Crystal	Space group	System	Theory	Remark	Result
(100)-oriented orthorhombic KGeNO surface	No. 29	14.4 Å film	DFT (LDA)	-	calculated Eg 2.29 eV
tetragonal Ta2CoNi5Al4	No. 139	-	DFT-PBEsol	-	longitudinal sound velocity vl (polycrystalline) 5.699 km/s; transverse acoustic velocity vT in polycrystalline form 2.917 km/s; θD^el 421.2 K
Ba2IrAuGe	P4/nmm	(110) surface, 4.3 Å film	DFT-r2SCAN	doubtful	workfunction 2.96 eV
orthorhombic Mo3Pd13	No. 38	Pt substituting for Pd (site 1 of 7), 1 in 26	r²SCAN+rVV10	-	DOS near EF (about ±0.4 eV) 0.839 states/eV per atom
hexagonal ZrCr6Ge6	No. 191	-	r²SCAN+rVV10	-	DOS near EF (about ±0.4 eV) 0.719 states/eV per atom
cubic Ti3Sb	-	Sn substituting for Sb, 1 in 8	DFT-r2SCAN	-	DOS near EF (about ±0.4 eV) 1.401 states/eV per atom
rhombohedral Co3PtPd	No. 160	-	DFT-PBEsol	-	DOS near EF (about ±0.2 eV) 0.962 states/eV per atom; spin polarization near EF -66.61 %; G_VRH 114.0 GPa; VRH Young's modulus 294.5 GPa; elastic tensor component C11 424.3 GPa; elastic tensor component C12 158.7 GPa
(100)-oriented monoclinic WTiSiGe3 surface	No. 5	10.5 Å film	PBEsol+DMFT	-	maximum dynamically screened moment of a d shell in the paramagnetic state 0.150 μ_B; maximum instantaneous local moment of a d shell 1.639 μ_B; quasiparticle mass renormalisation 1.058
rhombohedral CdTlN3O6	No. 146	Se substituting for O (site 1 of 2), 8.33% Se	r²SCANh	-	calculated widest gap in the density of states around EF 2.092 eV; calculated energy of the lowest unoccupied state relative to the highest occupied state 2.092 eV
(10-10)-oriented hexagonal YPt2Sn surface	No. 194	3.9 Å film	HISS	-	DOS near EF (about ±0.2 eV) 0.414 states/eV per atom
(100)-oriented tetragonal Ru5Ir4 surface	No. 139	4.0 Å film	DFT-r2SCAN	-	workfunction 4.45 eV
(0001)-oriented rhombohedral NiSnSb surface	No. 166	7.0 Å film	rMS-RPBEl	-	surface energy 0.37 J/m²
(100)-oriented tetragonal AcOBr surface	No. 129	4.3 Å film	DFT-HSE06	-	average nearest-neighbor distance ⟨dNN⟩ 2.669 Å; slab thickness between the outermost nuclei 3.424 Å; shortest interatomic contact 2.363 Å
orthorhombic HfAu	No. 51	-	HISS	doubtful: it relaxed to a cell whose proportions differ from the given one's by over 8%	average volume per atom 19.4 A^3/atom
tetragonal Ba8Mg2InSn	No. 139	-	N12	-	average volume per atom 47.2 A^3/atom
monoclinic HfVSe4	No. 11	atomically thin sheet, 1 layer	r²SCAN+D3(BJ)	-	average nearest-neighbor distance ⟨dNN⟩ 2.549 Å; thickness d from the bottommost to the topmost atom 3.193 Å; a 3.573 Å; lattice constant b 12.37 Å